* dissociation of adsorbed N2H4 into 2 adsorbed NH2 on Ru(10-15) with 5.9 preadsorbed C2H5 per nm², slab area 1.35 × 10⁻¹⁴ cm² per cell: RPBE//rev-vdW-DF2 (remark: the layer has a lower arrangement that the search missed; the layer rearranges into a higher form than its reference, and a lower one may exist; the search may have missed a lower arrangement of the layer; any barrier to entering the layer is left out) energy of the transition state relative to the gas-phase reactant 0.91 eV
* the reaction Ir(acac)(CO)2* → Ir(CH3C(O)CC(CH3)O)(CO)2* + H* on Ir(211) precovered with 1.6 acac per nm², 1.82 nm² cell, acac: acetylacetonate: rev-vdW-DF2 (remark: this method missed its lab check on clean surfaces' barriers; the layer has a lower arrangement that the search missed; the layer rearranges into a higher form than its reference, and a lower one may exist; the search may have missed a lower arrangement of the layer) energy of the transition state relative to the gas-phase reactant -2.99 eV, energy of the transition state less that on the clean surface, both relative to the gas 0.33 eV
* reaction Si2Cl6* → 2 SiCl3* on Ni/Si-terminated NiSi(111) precovered with 7.8 Ni per nm², slab area 1.16 × 10⁻¹⁴ cm² per cell: optB88-vdW//rev-vdW-DF2 (remark: the same calculation in rev-vdW-DF2 missed its lab check on clean surfaces' barriers; the path may rise further; only an estimate, as no saddle converged; the top lies below the separated reactants or products) energy of the transition state relative to the gas-phase reactant -1.23 eV
* reaction Rh(acac)(cod)* → Rh(cyclo[CH2CH2CHCHCH2CHCHCH])(acac)* + H* on Rh(211) precovered with 7.9 O per nm², 1.78 nm² cell, acac: acetylacetonate, cod: 1,5-cyclooctadiene: RPBE//rev-vdW-DF2 (remark: the barrier may be too high, as the path starts above the reactants' lowest state; the surface itself rearranges; any barrier to entering the layer is left out) energy of the transition state relative to the gas-phase reactant 1.84 eV
* reaction NiCp(NO)* → Ni(cyclo[CCHCHCHCH])(NO)* + H* on Al/Ni-terminated NiAl(110) precovered with 4.3 C2H5 per nm², slab area 0.94 × 10⁻¹⁴ cm² per cell: RPBE//rev-vdW-DF2 (remark: the barrier may be too high, as the path starts above the reactants' lowest state; the layer rearranges into a higher form than its reference, and a lower one may exist) energy of the transition state relative to the gas-phase reactant 3.13 eV, energy of the transition state less that on the clean surface, both relative to the gas 1.83 eV
* HCOOH* dissociation to HCOO* + H* on F/Mo(321) with 10.8 F atoms/nm², slab area 1.11 × 10⁻¹⁴ cm² per cell: optB88-vdW//rev-vdW-DF2 (remark: the same calculation in rev-vdW-DF2 missed its lab check on clean surfaces' barriers; any barrier to entering the layer is left out) energy of the transition state relative to the gas-phase reactant 0.03 eV
* dissociation of WOCl4* into WCl4* and O* on the Si-terminated (112) surface of tetragonal WSi2 precovered with 12.1 O atoms/nm², slab area 1.24 × 10⁻¹⁴ cm² per cell: r2SCAN+rVV10//rev-vdW-DF2 (remark: the same calculation in rev-vdW-DF2 missed its lab check on clean surfaces' barriers; the barrier may be far too high, as the path may not begin at the reactant's lowest pose; the surface itself rearranges; the layer rearranges into a higher form than its reference, and a lower one may exist; may include a further rebuilding of the surface) energy of the transition state relative to the gas-phase reactant 0.08 eV
* SiHCl3* → SiCl3* + H* over Si-terminated tetragonal MoSi2(112) in the presence of 1.8 C6H6 per nm², slab area 1.65 × 10⁻¹⁴ cm² per cell: r2SCAN+rVV10//rev-vdW-DF2 (remark: the same calculation in rev-vdW-DF2 missed its lab check on clean surfaces' barriers; any barrier to entering the layer is left out; only an estimate, as no saddle converged) energy of the transition state relative to the gas-phase reactant -0.02 eV